Computed values

Cs<sub>2</sub>GeI<sub>6</sub>(111) surface (Fm-3m, #225), 13.1 Å thick
functional: DFT (PBE)
remark: doubtful: it includes the strain energy of another functional's geometry
surface energy: 0.0 J/m2

orthorhombic CuSe<sub>2</sub>(010) surface, 12.5 Å thick
functional: DFT (r2SCAN)
remark: doubtful: it includes the strain energy of another functional's geometry
surface energy: 0.3 J/m2

Hf<sub>2</sub>CN(11-20) surface (R-3m, #166), 4.8 Å thick
functional: DFT (PBE)
remark: doubtful: it includes the strain energy of another functional's geometry
surface energy: 3.5 J/m2

Ca<sub>3</sub>CdO<sub>4</sub>(110) surface (P4/mmm, #123), 9.5 Å thick
functional: DFT (r2SCAN)
remark: doubtful: it includes the strain energy of another functional's geometry
surface energy: 0.8 J/m2

CdHgZnS3 (Imm2), (010) surface, 5.9 Å film
functional: PET-OMAD-S+D3(BJ) (machine-learned potential)
surface energy: 0.7 J/m2

α-quartz BeF2 (P3121), (0001) surface, 10.4 Å film
functional: DFT (PBE)
remark: doubtful: it includes the strain energy of another functional's geometry
surface energy: 1.1 J/m2

CaGaN(100) surface (P4/nmm, #129), 8.8 Å thick
functional: PET-MAD-S 1.6 (machine-learned potential)
surface energy: 1.2 J/m2

Cd<sub>2</sub>ZnS<sub>3</sub>(100) surface (C2, #5), 6.0 Å thick
functional: DFT (PBEsol)
surface energy: 0.5 J/m2

Pb<sub>4</sub>SnS<sub>5</sub>(010) surface (Immm, #71), 8.7 Å thick
functional: DFT (LDA)
surface energy: 0.4 J/m2

BaNi<sub>2</sub>As<sub>2</sub>(001) surface (C2/m, #12), 7.9 Å thick
functional: DFT (PBE)
surface energy: 0.6 J/m2

LaScAl<sub>2</sub>O<sub>6</sub>(100) surface (Imm2, #44), 7.9 Å thick
functional: PET-OMat-S (machine-learned potential)
remark: doubtful: the cell's symmetry or starting geometry may have kept it from a lower structure
surface energy: 1.4 J/m2

Mg<sub>2</sub>SnSiN<sub>4</sub>(100) surface (I-4, #82), 4.7 Å thick
functional: PET-MAD-S 1.6 (machine-learned potential)
surface energy: 1.7 J/m2

NbMo(010) surface (Cmmm, #65), 4.5 Å thick
functional: DFT (LDA)
remark: doubtful: it includes the strain energy of another functional's geometry
surface energy: 2.8 J/m2

CuAlTe<sub>2</sub>(110) surface (I-42d, #122), 8.5 Å thick
functional: DFT (PBEsol)
surface energy: 0.4 J/m2

YAuGe(11-20) surface (P6<sub>3</sub>mc, #186), 4.5 Å thick
functional: SevenNet-0 (machine-learned potential)
surface energy: 1.1 J/m2

AgCrTe<sub>2</sub>(11-20) surface (R3m, #160), 4.1 Å thick
functional: MACE-MPA-0 (machine-learned potential)
surface energy: 0.2 J/m2

InGaAl₂Sb₄ (010) surface (Cm, monoclinic), slab thickness = 11.0 Å
functional: rSCAN
remark: doubtful: it includes the strain energy of another functional's geometry
surface energy: 0.5 J/m2

rutile RhO<sub>2</sub>(001) surface, 4.7 Å thick
functional: SevenNet-l3i5 (machine-learned potential)
surface energy: 1.6 J/m2

ZrTi<sub>2</sub>N<sub>3</sub>(001) surface (Immm, #71), 4.6 Å thick
functional: DFT (PBE)
surface energy: 2.9 J/m2

HfZr(11-20) surface (P-6m2, #187), 11.1 Å thick
functional: DFT (PBE)
remark: doubtful: it includes the strain energy of another functional's geometry
surface energy: 1.8 J/m2

WMo<sub>2</sub>(010) surface (Fmmm, #69), 4.4 Å thick
functional: EAM (force field)
surface energy: 2.3 J/m2

NiB (Cmcm), (001) surface, 10.4 Å film
functional: DFT (PBEsol)
remark: doubtful: it includes the strain energy of another functional's geometry
surface energy: 2.9 J/m2

PtPdSi<sub>2</sub>(010) surface (Pmn2<sub>1</sub>, #31), 16.7 Å thick
functional: DFT (PBEsol)
surface energy: 1.8 J/m2

α-Cr(001) surface, 7.0 Å thick
functional: MACE-MPA-0 (machine-learned potential)
surface energy: 3.4 J/m2
experiment: Cr (Im-3m): mean surface energy 2.3 J/m² (solid at melting point)

AlInCO(11-20) surface (P3m1, #156), 3.5 Å thick
functional: MACE-MPA-0 (machine-learned potential)
surface energy: 0.5 J/m2

CdHgSeTe(11-20) surface (R3m, #160), 4.5 Å thick
functional: DFT (PBEsol)
surface energy: 0.2 J/m2

fcc Ru(111) surface, 17.6 Å thick
functional: DFT (r2SCAN)
remark: doubtful: it includes the strain energy of another functional's geometry
surface energy: 2.5 J/m2

Ni<sub>2</sub>GeSi(010) surface (Pmc2<sub>1</sub>, #26), 16.9 Å thick
functional: BLYP
remark: doubtful: it includes the strain energy of another functional's geometry
surface energy: 1.5 J/m2

TaMoCN(11-20) surface (P-6m2, #187), 5.8 Å thick
functional: DFT (PBEsol)
surface energy: 2.8 J/m2

alumotantite (AlTaO<sub>4</sub>), (010) slab, 16.9 Å thick
functional: DFT (PBE)
remark: doubtful: it includes the strain energy of another functional's geometry
surface energy: 1.2 J/m2

NiCu(11-20) surface (P-6m2, #187), 4.9 Å thick
functional: SevenNet-l3i5 (machine-learned potential)
surface energy: 1.9 J/m2

TiAl<sub>2</sub>(001) surface (I4<sub>1</sub>/amd, #141), 18.2 Å thick
functional: PET-OMAD-S (machine-learned potential)
surface energy: 1.7 J/m2